Computed values

r²SCAN+U+rVV10 shifted to the HSE06 gap gives titanium vanadium bromide (TiVBr$_{6}$) in P$\bar{3}$1m, No. 162 an optical absorption coefficient for vertical transitions at a wavelength of 589 nm of 5.3 per μm. r²SCAN+rVV10 predicts that the Sb(01$\bar{1}$2)/ML BiOI junction has a vacuum level shift on adding the 2D layer of 0.227 eV. HSE06 predicts that Ta on Mo's site in 3R-MoS2 in R3m has a charge-state transition level (0/-) referenced to the VBM of 0.08 eV and a charge-state transition level (0/-) under the CBM of 1.20 eV. r2SCAN gives rutile molybdenum dioxide in P4$_{2}$/mnm, No. 136 a magnetic ordering (Curie) temperature of 488 K, a magnon stiffness of 142 meV Å² and a magnetic exchange stiffness (A$_{ex}$) of 3.3 pJ/m. r2SCAN gives Pd2AuSn2 in P-3m1 a gold electric field gradient (V$_{zz}$) of 20.5 ×10²¹ V/m² and an asymmetry parameter of the electric field gradient at Au of 0.00. r²SCAN+rVV10 predicts that ordered Hg$_{0.25}$Cd$_{0.75}$S in Pmn2$_{1}$, No. 31 has a √⟨u²⟩ per Cartesian component for Hg at 298 K of 0.171 Å, a √⟨u²⟩ per Cartesian component for Cd at 298 K of 0.142 Å and a √⟨u²⟩ per Cartesian component for S at 298 K of 0.127 Å. r²SCAN+rVV10 gives C$_{6}$H$_{10}$Br$_{2}$HgN$_{2}$S$_{4}$ in P$\bar{1}$, No. 2 a mercury electric field gradient (V$_{zz}$) of -17.1 ×10²¹ V/m², an asymmetry parameter of the electric field gradient at Hg of 0.34, a modulus of the mercury nuclear quadrupole coupling e²Qq/h of 160 MHz and a highest NQR transition frequency for Hg of 81.4 MHz. r2SCAN predicts that MnFe4IrSi2 in P-4m2 has a modulus of the iridium nuclear quadrupole coupling e²Qq/h of 37.9 MHz and a highest NQR transition frequency for Ir of 19.0 MHz. r2SCAN predicts that ZrV2Mn3 in P4/mmm (remark: may be wrong, to judge by measurements) has a magnetic ordering (Curie) temperature of 2540 K, a T$_{MF}$ of 3520 K, a Curie–Weiss temperature of -4600 K, a magnon energy bandwidth of 844 meV, a magnon stiffness of 3330 meV Å² and a magnetic exchange stiffness (A$_{ex}$) of 51 pJ/m. r²SCAN+rVV10 gives the 193Ir Mössbauer spectrum of lanthanum iridium selenide (La$_{6}$IrSe$_{5}$) in C2/m, No. 12 an Ir quadrupole splitting of -0.98 mm/s, an iridium electric field gradient (V$_{zz}$) of -6.16 ×10²¹ V/m² and an asymmetry parameter of the electric field gradient at Ir of 0.45. r²SCAN+rVV10 predicts that ordered CdTe$_{0.75}$Se$_{0.25}$ in R3m, No. 160 has a √⟨u²⟩ per Cartesian component for Cd at 298 K of 0.163 Å, a √⟨u²⟩ per Cartesian component for Te at 298 K of 0.146 Å and a √⟨u²⟩ per Cartesian component for Se at 298 K of 0.135 Å. r2SCAN predicts that the 197Au Mössbauer spectrum of gold bismuth arsenide (AuBiAs$_{2}$) in C2/m, No. 12 has an Au quadrupole splitting of -2.20 mm/s, a gold electric field gradient (V$_{zz}$) of -18.6 ×10²¹ V/m² and an asymmetry parameter of the electric field gradient at Au of 0.83. HSE06+SOC predicts that RuSe2 in Pa-3 has an undoped Seebeck coefficient at 900 K in the density-of-states scattering model of -623 uV/K. r²SCAN with HSE06 band edges gives Mg on Sc's site in YScO3 in Ibca (site 8b at 0.25 0.25 0.25, in the growth that favours it most) a formation energy ΔE$_{f}$ with the Fermi level at the center of the bandgap of 0.10 eV. r2SCAN gives Ta14Pt in P42/mnm a platinum electric field gradient (V$_{zz}$) of 5.63 ×10²¹ V/m² and an asymmetry parameter of the electric field gradient at Pt of 0.99. r2SCAN gives Ba$_{4}$CmIr$_{3}$O$_{12}$ in C2/m, No. 12 a D(E$_{F}$) with spin-orbit interaction of 0.18 per eV per atom. r2SCAN predicts that the Ti-Co-Ga compound Ti$_{2}$CoGa$_{2}$ in I4$_{1}$/amd, No. 141 has a magnon stiffness of 484 meV Å² and a magnetic exchange stiffness (A$_{ex}$) of 1.6 pJ/m. r²SCAN+rVV10 predicts that potassium gold zirconium selenide (KAuZrSe$_{3}$) in P2$_{1}$/m, No. 11 has a gold electric field gradient (V$_{zz}$) of -6.98 ×10²¹ V/m² and an asymmetry parameter of the electric field gradient at Au of 0.45. r²SCAN+SOC gives lead zinc manganese fluoride (PbZnMnF$_{6}$) in P$\bar{3}$1c, No. 163 a magnetic anisotropy constant K of -0.031 MJ/m³ and a MCA energy of -0.026 meV per magnetic atom. r²SCAN+SOC gives CoIr3 in P4/mmm an orbital moment of Co for a-axis magnetisation of 0.089 μB. r²SCAN+SOC gives MnB2 in Immm a magnetic anisotropy constant K of 0.37 MJ/m³ and a MCA energy of 0.15 meV per magnetic atom. r2SCAN gives Co2Si on Si(110), with segregated Cl an interface energy E$_{int}$ of 0.55 J m-2. r²SCAN with HSE06 band edges predicts that Nb on Zr's site in wurtsalt ZnZrN2 in P3m1 (remark: further charges may be stable) has a charge-state transition level (+/0) under the CBM of 0.82 eV and a charge-state transition level (0/-) under the CBM of 0.52 eV. r2SCAN gives the 193Ir Mössbauer spectrum of lanthanum iridium silicide (La$_{3}$IrSi$_{2}$) in Pnma, No. 62 an Ir quadrupole splitting of 8.42 mm/s, an iridium electric field gradient (V$_{zz}$) of 54.1 ×10²¹ V/m² and an asymmetry parameter of the electric field gradient at Ir of 0.25. r2SCAN predicts that ordered Sr$_{0.5}$Ca$_{0.5}$Pt$_{2}$ in F$\bar{4}$3m, No. 216 has a platinum electric field gradient (V$_{zz}$) of -26.3 ×10²¹ V/m² and an asymmetry parameter of the electric field gradient at Pt of 0.00. r2SCAN gives Ca3PtAu in P21/c a platinum electric field gradient (V$_{zz}$) of -15.1 ×10²¹ V/m², an asymmetry parameter of the electric field gradient at Pt of 0.70, a gold electric field gradient (V$_{zz}$) of -10.3 ×10²¹ V/m², an asymmetry parameter of the electric field gradient at Au of 0.29, a modulus of the gold nuclear quadrupole coupling e²Qq/h of 136 MHz and a highest NQR transition frequency for Au of 69.1 MHz. r²SCAN+rVV10 gives lanthanum arsenide (La$_{4}$As$_{3}$) in I$\bar{4}$3d, No. 220 a lowest plasmon energy of 11.56 eV. HSE06+SOC gives electrons in YAgO2 in P63/mmc a thermopower S with 1e+21 carriers/cm³ at 600 K of -56 uV/K. r²SCAN+SOC predicts that barium tantalum molybdenum oxide (Ba$_{2}$TaMoO$_{6}$) in Fm$\bar{3}$m, No. 225 has an orbital contribution to the Ta magnetic moment with spins oriented along the c axis of -0.010 μB, an orbital contribution to the Mo magnetic moment with spins oriented along the c axis of -0.065 μB, an orbital moment of Ta for a-axis magnetisation of -0.001 μB and an orbital moment of Mo for a-axis magnetisation of -0.062 μB. r2SCAN gives lithium iridate (Li$_{2}$IrO$_{3}$) in P$\bar{1}$, No. 2 a cohesive energy including spin-orbit coupling of 4.58 eV atom⁻¹. r2SCAN predicts that Ca5Pt2Sn5 in C2/m has a platinum electric field gradient (V$_{zz}$) of 23.0 ×10²¹ V/m² and an asymmetry parameter of the electric field gradient at Pt of 0.29. r²SCAN+SOC gives Ba$_{3}$Fe(BO$_{3}$)$_{3}$ in R$\bar{3}$, No. 148 a magnetic anisotropy constant K of -0.0083 MJ/m³ and a MCA energy of -0.011 meV per magnetic atom.